Simulation summary

1. monoclinic Cs2CaCd2Se4 (C2/m): evGW0@r2SCAN calculated band-gap energy 2.99 eV
2. PtRu (R-3m), on the lattice of PtCu: r²SCAN calculated band-gap energy 0.00 eV
3. tetragonal potassium selenate (I4/mmm), at the lattice parameters of K2TeO4: HISS calculated band-gap energy 2.15 eV
4. orthorhombic YLuO3 (Pnma), under biaxial strain of +3% in the (001) plane: HISS calculated band-gap energy 6.76 eV
5. CuAu-ordered GaAlN2 (P-4m2): TASK calculated band-gap energy 4.12 eV
6. monoclinic SnGe3SeTe3 (Pm): rVV10 calculated band-gap energy 0.37 eV
7. MgBe3Se4 (P-43m): AM05 calculated band-gap energy 2.72 eV
8. tetragonal Ra2SeF2 (I4/mmm): HSE06 calculated band-gap energy 3.64 eV
9. rhombohedral LaGaF6 (R-3): PBEsol calculated band-gap energy 6.73 eV
10. cubic calcium fluoride (Fm-3m), shear strain of +3.38% between the [001] and [110] directions: HSE06 calculated band-gap energy 9.45 eV; vs measured: unstrained CaF2 (Fm-3m): band gap = 12.5 eV
11. orthorhombic TiRuW2N4 (Amm2): HSE06 calculated band-gap energy 0.00 eV
12. tetragonal Ag2NiAl3 (P4/mmm), at the lattice parameters of Rh2NiAl3: PBEsol calculated band-gap energy 0.00 eV